Simulation summary

Calculations on Cd2Al in Cmmm, no. 65 with PET-OMAD-S (machine-learned potential) yield a shear modulus (Hill average) of 11.10 GPa, a Young's modulus (Hill average) of 31.39 GPa, a Poisson's ratio (Hill average) of 0.414, a longitudinal speed of sound in a polycrystal of 3.274 km/s, a transverse speed of sound in a polycrystal of 1.256 km/s and an elastic Debye temperature of 156.8 K. Calculations on HgTlInSnBr4 in Cm, no. 8 with PET-MAD-S 1.6 (machine-learned potential) yield a shear modulus (Hill average) of 8.00 GPa, a Young's modulus (Hill average) of 20.62 GPa, a Poisson's ratio (Hill average) of 0.288, a longitudinal speed of sound in a polycrystal of 2.124 km/s, a transverse speed of sound in a polycrystal of 1.158 km/s and an elastic Debye temperature of 119.5 K. With GGA-PBEsol, we obtain for CdHg2In3Sb3Te3 in Cm, no. 8 a shear modulus (Hill average) of 17.21 GPa, a Young's modulus (Hill average) of 45.37 GPa, a Poisson's ratio (Hill average) of 0.318, a longitudinal speed of sound in a polycrystal of 3.167 km/s, a transverse speed of sound in a polycrystal of 1.636 km/s and an elastic Debye temperature of 167.4 K. With MACE-MPA-0 (machine-learned potential), we obtain for AgZn2GaTe4 in I-42m, no. 121 a shear modulus (Hill average) of 16.99 GPa, a Young's modulus (Hill average) of 44.74 GPa, an elastic constant C11 of 54.45 GPa, an elastic constant C12 of 33.97 GPa, an elastic constant C13 of 34.01 GPa and an elastic constant C33 of 53.00 GPa. With PET-OMat-S (machine-learned potential), we obtain for Pb3Ge2Sn in P3m1 a shear modulus (Hill average) of 7.71 GPa, a Young's modulus (Hill average) of 21.32 GPa, an elastic constant C11 of 34.38 GPa, an elastic constant C12 of 21.03 GPa, an elastic constant C13 of 32.51 GPa and an elastic constant C33 of 61.06 GPa. With PET-OMat-S (machine-learned potential), we obtain for GaAlAsSb in R3m, no. 160 a shear modulus (Hill average) of 31.29 GPa, a Young's modulus (Hill average) of 78.42 GPa, an elastic constant C11 of 97.95 GPa, an elastic constant C12 of 32.06 GPa, an elastic constant C13 of 26.95 GPa and an elastic constant C33 of 108.9 GPa. With PET-OMat-S (machine-learned potential), we obtain for HfTiNbSn in P4mm, no. 99 a shear modulus (Hill average) of 47.14 GPa, a Young's modulus (Hill average) of 124.8 GPa, an elastic constant C11 of 153.7 GPa, an elastic constant C12 of 116.6 GPa, an elastic constant C13 of 83.74 GPa and an elastic constant C33 of 185.7 GPa. With PET-OMat-S (machine-learned potential), we obtain for Ag2B2S3Se in C2 a shear modulus (Hill average) of 24.18 GPa, a Young's modulus (Hill average) of 66.16 GPa, a Poisson's ratio (Hill average) of 0.368, a longitudinal speed of sound in a polycrystal of 4.799 km/s, a transverse speed of sound in a polycrystal of 2.191 km/s and an elastic Debye temperature of 285.9 K.